Calculated properties

formula; case; theory; remark; result
methylated a-SiO2 representing SiOCH, with surface densities of 2.8 nm⁻² for Si-CH3 and 1.4 nm⁻² for OH; "reaction O-H* + Co(iPr-amd)2 → O-Co(iPr-amd)* + HiPr-amd (Co(iPr-amd)2 = bis(N,N'-diisopropylacetamidinato)cobalt) at a full inhibitor layer of (dimethylamino)trimethylsilane (bound by SiMe3(NMe2) + H* → SiC3H9* + C2H7N; 0.7 per nm²), 1.45 nm² cell, gas at 10 Pa"; transition-state theory on r2SCAN+rVV10; "not checked against measurements; from a constrained structure, not a true saddle; its electronic state is in doubt; one patch of a glass that a learned potential made; the slab may have a lower form; with estimated vibrations"; log10 of the rate constant of the reverse reaction in s⁻¹ at 250 °C 12.0
amorphous Si2N2O substrate exposing 1.7 NH2, 3.4 OH and 3.4 NH sites per square nanometer; reaction N-H* + MoCl5 → N-MoCl4* + HCl, 1.18 nm² cell, gas at 10 Pa; transition-state theory on r2SCAN+rVV10; "this method missed its lab check on sticking probabilities; includes a surface proton's move; its edge-sharing tetrahedra may be unusually reactive; one patch of a glass that a learned potential made; the slab has a lower form; with estimated vibrations"; "Arrhenius activation energy referenced to the adsorbed state at 250 °C 0.83 eV; base-10 logarithm of the Arrhenius A factor for reaction from the adsorbed precursor state in s⁻¹ at 250 °C 12.8; log10 of the rate constant from the adsorbed state in s⁻¹ at 250 °C 4.9"
Ru(0001) with 1 ML of H in fcc hollow sites; "reaction RuCp2 → C10H9Ru* + H* (by C-H scission; RuCp2 = bis(cyclopentadienyl)ruthenium), 1.01 nm² cell"; optB88-vdW//r2SCAN+rVV10; r2SCAN+rVV10 missed its lab check on barriers; "transition-state energy relative to the adsorbed state 1.59 eV; transition-state energy referenced to the reactants at infinite separation 0.92 eV"
bare tungsten(110); "tris(cyclopentadienyl)lanthanum adsorbed on a full inhibitor layer of butanethiol (bound by BuSH → C4H9S* + ½ H2; 6.1 per nm²), 1.48 nm² cell"; transition-state theory on optB88-vdW//r2SCAN+rVV10; "not checked against measurements; with estimated vibrations"; "Arrhenius activation energy for molecular desorption (250 °C) 0.70 eV; log10 of the rate constant for non-dissociative desorption in s⁻¹ at 150 °C 9.2; log10 of the rate constant for non-dissociative desorption in s⁻¹ at 250 °C 10.8; log10 of the rate constant for non-dissociative desorption in s⁻¹ at 350 °C 11.9"
non-crystalline Al2O3 with 7.2 surface OH groups per square nanometer; "MoO2Cl2 adsorbed on a full inhibitor layer of butylsilane (bound by SiH3(nBu) + H* → SiC4H11* + H2; 2.7 per nm²), less one molecule per cell,, 1.11 nm² cell"; transition-state theory on optB88-vdW//r2SCAN+rVV10; "not checked against measurements; one patch of a glass that a learned potential made; the slab has a lower form; with estimated vibrations"; "Arrhenius activation energy for molecular desorption (400 °C) 0.72 eV; log10 of the rate constant for non-dissociative desorption in s⁻¹ at 250 °C 11.3; log10 of the rate constant for non-dissociative desorption in s⁻¹ at 400 °C 12.8"
bare Cu(111); "reaction C2F3O2* + H2O → CF3COOH + OH* at a full inhibitor layer of CF3COOH (bound by CF3COOH → C2O2F3* + ½ H2; 6.1 per nm²), 1.48 nm² cell"; RPBE//r2SCAN+rVV10; "r2SCAN+rVV10 missed its lab check on layers' densities and losses; includes a rearrangement of the surface"; transition-state energy relative to the adsorbed state 0.57 eV
bare Co(0001); "reaction Ru(tmm)(CO)3 → C7H5O3Ru* + H* (by C-H scission; Ru(tmm)(CO)3 = tricarbonyl(trimethylenemethane)ruthenium) at a full inhibitor layer of butanal (bound by butanal → C4H7O* + ½ H2; 6.1 per nm²), less one molecule per cell,, 1.47 nm² cell, gas at 10 Pa"; transition-state theory on optB88-vdW//r2SCAN+rVV10; "not checked against measurements; an unconfirmed saddle; the inhibitors move aside, over an unknown barrier; the reference layer relaxed to a lower form; the top may be a constrained point on the way into the layer; with estimated vibrations"; "Arrhenius activation energy referenced to the adsorbed state at 250 °C 1.89 eV; log10 of the rate constant from the adsorbed state in s⁻¹ at 250 °C -6.0; log10 of the rate constant of the reverse reaction in s⁻¹ at 250 °C 8.7; log10 of the reaction probability per impingement at T = 250 °C -19.8"
bare TiN(100) slab; "reaction C4H12NSi* → CH3* + C3H9NSi* at a full inhibitor layer of bis(dimethylamino)dimethylsilane (bound by SiMe2(NMe2)2 → SiC4H12N* + C2H6N*; 1.1 per nm²), 1.78 nm² cell"; transition-state theory on optB88-vdW//r2SCAN+rVV10; "r2SCAN+rVV10 missed its lab check on layers' densities and losses; the products may lie far above their lowest places; with estimated vibrations"; log10 of the rate constant of the reverse reaction in s⁻¹ at 250 °C 10.1
amorphous HfO2 surface with 6.7 F atoms per nm²; "tricarbonyl(trimethylenemethane)ruthenium adsorbed on a full inhibitor layer of aniline (bound by aniline → aniline*; 3.3 per nm²), 1.19 nm² cell, gas at 10 Pa"; transition-state theory on r2SCAN+rVV10; "not checked against measurements; one patch of a glass that a learned potential made; the slab has a lower form; with estimated vibrations"; log10 of the fractional coverage of physisorbed or chemisorbed intact molecules in equilibrium with the gas at 250 °C, not counting reactions -8.6
hydroxylated hexagonal La2O3(0001) (10.0 OH/nm²); "reaction Ru(tmm)(CO)3 → RuC7H6O3* (in which the surface's O-H bond parts; Ru(tmm)(CO)3 = tricarbonyl(trimethylenemethane)ruthenium), 1.20 nm² cell, gas at 10 Pa"; transition-state theory on rev-vdW-DF2//r2SCAN+rVV10; "this method missed its lab check on sticking probabilities; the slab has a lower form; the surface has many forms, and lower ones may exist"; log10 of the rate constant of the reverse reaction in s⁻¹ at 250 °C 3.9
AlN(0001), with NH2 on three in four of the top Al atoms and NH3 on the rest, carrying the product of RuCpEt(CO)2 → Ru(C5H5)Et(CO)* + CO; reaction Ru(C5H5)Et(CO)* + H2 → Ru(C5H5)Et(CO)(H2) (which leaves the surface, with the co-reactant's H-H bond parted), 1.00 nm² cell; r2SCAN+rVV10; "the polar slab has an unscreened field; the precursor's own reaction is doubtful"; "d_TS(Ru–H) of the bond formed in the reaction 2.36 Å; d_TS(Ru–N) of the bond cleaved in the reaction 3.57 Å; lower bound on the imaginary frequency along the reaction coordinate at the transition state 116 1/cm"
bare cubic TaN(100), distorted; MoCl5 adsorbed, 1.54 nm² cell; RPBE//r2SCAN+rVV10; "not checked against measurements; a structure isn't fully relaxed; includes a rearrangement of the surface; its electronic state is in doubt; the ideal slab's distortion is peculiar to this cell"; adsorption energy for molecular (undissociated) adsorption, negative if favorable -5.55 eV
amorphous MoO3 with 4.1 OH per nm² (a model of molybdenum's native oxide); "reaction [C2H5O]* + HfCl4 → Cl* + [C2H5O]HfCl3 at a full inhibitor layer of ethanol (bound by EtOH + OH* → C2H5O* + H2O; 3.4 per nm²), less one molecule per cell,, 1.46 nm² cell, gas at 10 Pa"; transition-state theory on HSE06-D3(BJ)//r2SCAN+rVV10; "not checked against measurements; in the adsorbed product the ligand only bridges to the surface; one patch of a glass that a learned potential made; other bonds change too; with estimated vibrations"; "Arrhenius activation energy for product desorption into the gas phase at 250 °C 1.54 eV; lg(k_des/s⁻¹) for gaseous product desorption, T = 250 °C 4.8"
bare Mo(110); "reaction C8H20NSi* + H2 → SiMe2(nBu)(NMe2) + H* at a full inhibitor layer of butyl(dimethylamino)dimethylsilane (bound by SiMe2(nBu)(NMe2) → SiC8H20N* + ½ H2; 2.0 per nm²), 1.54 nm² cell"; r2SCAN+rVV10; "this method missed its lab check on layers' densities and losses; a barrierless path may exist; a higher saddle may lie on the way"; "transition-state energy referenced to the reactants at infinite separation -0.07 eV; largest step barrier relative to a minimum on the path 1.42 eV"
amorphous WO3 with 4.1 OH per nm² (a model of tungsten's native oxide), carrying the product of O-H* + Ru(cymene)(chd) → O-Ru(chd)(cymene·H)*; reaction Ru(chd)(cymene·H)* + H2 → RuH(chd)* + cymene·H2 (with further changes of bonds), 1.46 nm² cell, gas at 10 Pa; transition-state theory on rev-vdW-DF2//r2SCAN+rVV10; "not checked against measurements; one patch of a glass that a learned potential made; other bonds change too"; "Arrhenius activation energy for product desorption into the gas phase at 250 °C 1.38 eV; lg(k_des/s⁻¹) for gaseous product desorption, T = 250 °C 6.3"
amorphous RuO2 film on Ru(0001) bearing 3.8 OH/nm² (model of the native oxide on Ru); reaction O-H* + HfCp(OMe)3 → O-Hf(OMe)3* + CpH (HfCp(OMe)3 = (cyclopentadienyl)trimethoxohafnium), 1.57 nm² cell; rev-vdW-DF2//r2SCAN+rVV10; "r2SCAN+rVV10 missed its lab check on barriers; includes a change of the surface's moments; includes a rearrangement of the surface; its electronic state is in doubt; one patch of a glass that a learned potential made"; transition-state energy relative to the adsorbed state 1.37 eV
amorphous Ta2O5 with 4.7 OH per nm²; "reaction O-H* + MoCl5 → O-MoCl4* + HCl at a full inhibitor layer of trimethoxy(propyl)silane (bound by Si(nPr)(OMe)3 + H* → SiC5H13O2* + CH4O; 1.6 per nm²), 1.27 nm² cell, gas at 10 Pa"; transition-state theory on HSE06-D3(BJ)//r2SCAN+rVV10; "not checked against measurements; one patch of a glass that a learned potential made; the slab has a lower form; with estimated vibrations"; "Arrhenius activation energy referenced to the adsorbed state at 400 °C 1.31 eV; log10 of the rate constant from the adsorbed state in s⁻¹ at 400 °C 3.4; log10 of the reaction probability per impingement at T = 400 °C -4.7"
H/4H-SiC(0001) (one H on every first-layer Si); reaction Si-H* + Hf(OtBu)4 → Si-Hf(OtBu)3* + tBuOH (Hf(OtBu)4 = tetrakis(tert-butoxo)hafnium), 1.56 nm² cell; ωB97M-V//r2SCAN+rVV10; "r2SCAN+rVV10 missed its lab check on barriers; from a constrained structure, not a true saddle; on the hexagonally stacked one of this polytype's two terraces"; "transition-state energy relative to the adsorbed state 2.18 eV; transition-state energy referenced to the reactants at infinite separation 1.30 eV"